Calculated properties

Calculations on the initial uptake of Mo(C6H6)2 after the inhibitor (dimethylamino)trimethylsilane (100 Pa; a full layer wherever it stays) on bare TiN(100) against amorphous SiO2 terminated by 4.1 OH per nm² (precursor at 10 Pa) with transition-state theory on r2SCAN+rVV10 (no better than guessing on published processes) (remark: this method missed its lab check on sticking probabilities; first steps on ideal surfaces, not a film's selectivity; one patch of a glass that a learned potential made; the limits are for a further step that takes 1 s or no time; the slab has a lower form; this approach missed its lab check on selectivity; uptake on SiO2 is rough) yield a lower limit of lg(r_TiN(100)/r_SiO2) at 150 °C of 30.4, a lower limit of lg(r_TiN(100)/r_SiO2) at 250 °C of 24.7, a log10 of the TiN(100)/SiO2 uptake rate ratio, upper limit, at 150 °C of 31.5 and a log10 of the TiN(100)/SiO2 uptake rate ratio, upper limit, at 250 °C of 28.2.